Task: estimate the r2SCAN-D4//ωB97X-D3(BJ) result for the gas-phase electron-impact dissociative ionization IrO2Cl + e⁻ → O⁺ + IrOCl + 2e⁻ (remark: not checked against measurements).
Answer: thermochemical onset at 0 K 18.92 eV

Task: estimate the LDA result for Zn-Ti co-doped wurtzite GaN with 16.7% Zn and 16.7% Ti on the cation sites ((0001) film at 0% biaxial strain, one quasi-random Ga32Zn8Ti8N48 cell, single domain) (remark: not checked against measurements).
Answer: elastic constant C11 317 GPa, elastic constant C12 143 GPa, elastic constant C13 120 GPa, elastic constant C33 324 GPa and elastic constant C44 78 GPa

Task: estimate the rev-vdW-DF2//r2SCAN+rVV10 result for the etch step *WBr + *Br → WBr2(g) (the W is an adatom, and takes Br from the terrace) on W(110) with its terrace covered by 3.5 Br per nm² (1.13 nm² cell) (remark: not checked against measurements; a higher saddle may lie on the way).
Answer: activation energy of the reverse reaction, measured from the adsorbed products 0.52 eV

Task: estimate the r2SCAN+rVV10 result for a loss peak (mostly the Ge-H stretch of GeH2 bonded to two Si) in the infrared difference spectrum (after less before, reacting groups only, field normal to the surface, 20 cm-1 line width) of the step Cl* + H* → HCl(g) (with one atom from each of two neighbouring top atoms that aren't dimerised (GeH-Cl and GeH-H); each site atom also has an outer H) on H/Si(001)-(2×1) (fully covered apart from the reacting sites) (2.4 nm² cell) (remark: not checked against measurements; this method's intensities are noisy on Si and Ge, and weak ones by twofold or more; the product may have lower forms).
Answer: loss of infrared intensity per cell, expressed as that of a single line of equal height 2.6 km/mol

Task: estimate the r2SCAN result for S-doped Σ5 (001) twist grain boundary in fcc Ir (one solute atom per 0.74 nm²) (remark: only its sign was checked against measurements).
Answer: Rice-Wang strengthening energy per solute atom (positive = strengthening, negative = embrittling), solute in its most stable site on either fracture surface -3.79 eV and work of separation with solute minus that without, per area (solute at the most stable site of either fracture surface) -0.82 J m⁻²

Q: What does ωB97M-V/SMD//B3LYP-D4 with 12 explicit outer waters give for the neutral complex [Nb(C4H4O6)(OH)3(H2O)] in water (octahedral, singlet, ligand bound by 1 alcohol O and 1 carboxyl O, protonated at alcohol O and carboxyl O; ligand, in any protonation state: L-tartrate)?
A: The total charge on the outer waters from IAO population analysis is 0.28 e.

Task: estimate the ωB97M-V//ωB97X-D3(BJ) result for the gas-phase dissociation GaMe(CF3)⁺ → GaMe⁺ + CF3 (remark: not checked against measurements).
Answer: D(0 K) 2.27 eV

Q: What does LDA give for wurtzite BeO with Zn on 4.17% of the cation sites (stress-free, one quasi-random Be46Zn2O48 cell) (remark: not checked against measurements)?
A: The √(C_33^D/ρ) is 12.10 km s⁻¹.

Task: estimate the ωB97M-V//ωB97X-D3(BJ) result for the gas-phase dissociative ionization e⁻ + SiH2(OMe2) → SiH(OMe2) + H⁺ + 2 e⁻ (remark: not checked against measurements).
Answer: thermochemical onset at 0 K 16.82 eV

Q: What does optB86b-vdW on r2SCAN geometries give for Pt diffusion by exchange with a vacancy in dititanium nitride (Ti2N) (No. 136) (on Ti's site, paired with a vacancy of Ti, rich limits set by the pure elements or spontaneous vacancies, ignoring other compounds) (remark: the same calculation in r2SCAN missed its lab check; diffusion in real samples may be far faster)?
A: The Ti-rich activation energy for diffusion via equilibrium vacancies is 5.49 eV and the N-rich activation energy for diffusion via equilibrium vacancies is 3.32 eV.

Task: estimate the HSE06 result for F replacing C (F_C) in 4H-silicon carbide (on the hexagonal site of C, net spin 1 μB at charge 0 and 0 μB at charge -1, in a metastable form at charge 0) (remark: such barriers missed their lab check, and real ones can be far lower).
Answer: electron capture barrier E_b (classical, CCD, initial charge state q = 0) 0.03 eV and Marcus barrier for conduction-band electron capture by the 0 charge state 0.03 eV

Q: What does rev-vdW-DF2//PBE0-D3(BJ) give for the gas-phase reaction WOBr3 → WOBr2 + Br (remark: not checked against measurements; a ground state's spin is unsure)?
A: The enthalpy of reaction at 298 K is 323.8 kJ/mol.

Q: What does RPBE//rev-vdW-DF2 give for the CH2C(C)C(C)CHCHC/Ru(0001) adsorption system (remark: the same calculation in rev-vdW-DF2 missed its lab check)?
A: The ΔE_f [CH4(g)/H2(g) reference] is 10.24 eV.

Q: What does HSE06 give for an In vacancy defect (v_In) in IGZO (InGaZnO4) (No. 10) (Ga and Zn ordered in rows, charge -2, spin 1/2, on the In site with 6 O at a mean 2.19 Å, about Cs symmetry, nucleus: Ga with 5 O at 1.87 to 2.19 Å, 3.7 Å from the atom with the most spin, mean of 2 alike) (remark: the isotropic part lacks core polarization)?
A: The ⁶⁹Ga isotropic hyperfine coupling is -2.83 MHz and the anisotropic part (A∥ − a_iso)/2 of the ⁶⁹Ga hyperfine interaction is 0.37 MHz.

Task: estimate the HSE06+rVV10 on r2SCAN+rVV10 geometries result for lone nickel atom on a free-standing one-layer 1H-WSe2 membrane with a top-side Se vacancy dimer (remark: not checked against measurements).
Answer: E_b(top→bottom) through the sheet, referenced to the landing site 3.24 eV and activation energy for passing through the sheet from below, starting from the landing site 1.46 eV

Q: What does ωB97M-V//ωB97X-D3(BJ) give for gaseous SnCl4(NH3) (name: amminetetrachlorotin)?
A: The chlorine 3p content of the orbital vacated by vertical electron removal is 99 % and the rms radius of the orbital vacated by ionization without geometry relaxation is 1.8 Å.

Task: estimate the ωB97X-D3(BJ) result for the gas-phase reaction Ru(cyclo[CHCHCHCHN])(EtCp) + SiF(OSiH3)3 → Ru(EtCp)F + Si(OSiH3)3(cyclo[NCHCHCHCH]) (second reactant: a molecular model of a fluoride; surface modeled: silica).
Answer: entropy of reaction at 298 K and 1 bar 38.4 J/(mol K) and zero-point energy correction to the reaction enthalpy -4.0 kJ/mol

Q: What does PBEsol give for hydrogen atoms inserted at random interstitial positions in metallic rhodium (Rh) (No. 225) (2.9 per 100 lattice sites)?
A: The density of states at the Fermi level is 1.2 states/(eV atom).

Q: What does transition-state theory on r2SCAN+rVV10 give for one Xe atom in amorphous SiO2 of low density (at one cell's bottleneck, in a ring of 9 Si and 9 O atoms, centred 2.69 Å from the nearest atom of the undisturbed glass, closest contact Xe to O 3.06 Å) (remark: not checked against measurements; the glass is a bond-switching model; may hold only below about 10^4 Pa; the top is approximate, as no saddle converged; uncertain by an order of magnitude or more; a real film may be far more permeable)?
A: The log₁₀[P/(mol m⁻¹ s⁻¹ Pa⁻¹)] (that cell, dilute gas, 25 °C) is -19.2.

Q: What does RPBE-D3//r2SCAN+rVV10 give for O3 adsorbed on a bare GaAs(110) slab (coverage 0.74 per nm², intact) (remark: the same calculation in r2SCAN+rVV10 missed its lab check; at best metastable, as a reacted form is lower in r2SCAN+rVV10; a bond of the surface opens)?
A: The binding energy to the surface (negative if bound) is -1.82 eV.

Task: estimate the r2SCAN with HSE06 band edges result for dysprosium-site indium in C-type dysprosium(III) oxide (site 8a, first shell 6 × O at 2.28 Å on average, μ<sub>i</sub> = μ<sub>i</sub>(elemental)) (remark: the guest's 4f shell is frozen; not checked against measurements).
Answer: formation energy with the Fermi level at midgap 5.05 eV and thermodynamically stable charge state at E_F = E_VBM + E_g/2 0.00 e

Task: estimate the r2SCAN+rVV10 result for SiMe2(OMe)2 adsorbed on hydroxylated α-Al2O3(0001), with 15.3 bridging OH per nm² (coverage 0.73 per nm², intact).
Answer: min. d(H···O), H-bond with surface O-H as the donor 1.95 Å, largest change in Si-C bond length on adsorption -0.012 Å and largest change in C-O bond length on adsorption 0.012 Å

Q: What does ωB97M-V//ωB97X-D3(BJ) give for gaseous SiH(NHMe) (name: hydrido(methylamido)silicon) (remark: not checked against measurements)?
A: The vertical ionisation energy (VIE) is 8.68 eV and the adiabatic ionization energy (AIE) is 8.28 eV.

Q: What does CCSD(T)//PBE0-D3(BJ) give for the gas-phase reaction PH2(OEt) → PH3 + MeCHO (remark: not checked against measurements)?
A: The single-step enthalpy barrier at 298 K is 327.2 kJ/mol.